With r2SCAN, we obtain for W (bcc) sigma-5 (210)[001] symmetric tilt boundary containing N (ground-state solute position, one solute per 0.90 nm² of boundary) a smallest N-W spacing around the N solute of 2.02 Å, a q_Bader of the N solute of -1.58 e and a Voronoi polyhedral volume of the N solute atom of 11.2 Å3.